{"compound": "layered hexagonal (held flat) AlN with Zn on 16.7% of the cation sites and Ti on 16.7% of the cation sites", "system": "clamped to the wurtzite phase's (0001) plane at -2% biaxial strain, one quasi-random Al32Zn8Ti8N48 cell", "method": "r²SCAN+rVV10", "remark": "not checked against measurements", "lattice constant a [Å]": 3.100, "lattice constant c [Å]": 4.644}